Formula  Case  Method  Remark  min(a_pc, b_pc, c_pc) [angstrom]  Pseudocubic lattice parameter b_pc, with a_pc ≤ b_pc ≤ c_pc [angstrom]  Pseudocubic long-axis length [angstrom]
P21/c-phase ZrO2 with an uncompensated oxygen-vacancy concentration of 3.12% of oxygen sites  lattice-matched to the (001) plane of the polar phase at +2% biaxial strain, in its own lowest-energy orientation, Zr32O62 supercell  r2SCAN+rVV10  not checked against measurements  5.149  5.164  5.374